Ca$_{2}$TiRuO$_{6}$ in P4/mmm by PBEsol (remark: doubtful: it includes the strain energy of another functional's geometry) -> formation energy per atom -2.5 eV atom⁻¹
RuSiS$_{4}$ in Cmmm by PET-OMat-S (machine-learned potential) -> formation energy per atom -0.2 eV atom⁻¹
MnHI in P6$_{3}$/mmc by PBE -> formation energy per atom 0.0 eV atom⁻¹
BaIn$_{4}$Si$_{3}$ in P4/mmm by PET-MAD-S 1.6 (machine-learned potential) (remark: doubtful: it relaxed to a cell whose proportions differ from the given one's by over 8%) -> formation energy per atom 0.0 eV atom⁻¹